Simulation summary

With one-shot HSE06 on r2SCAN+rVV10 orbitals and geometries, we obtain for a freestanding (101)-oriented tetragonal ZrO2 (P42/nmc) thin film with a thickness of 6 cation layers (indexing cell: 3.6 × 3.6 × 5.2 Å, surfaces: bare, defects per 45 Å² cell: 2 Sc_Zr and 1 V_O, dopant position: outermost cation layer) (remark: not checked against measurements) a Sc substitution energy, bixbyite-structure Sc2O3 consumed and monoclinic ZrO2 produced of -0.058 eV per Sc.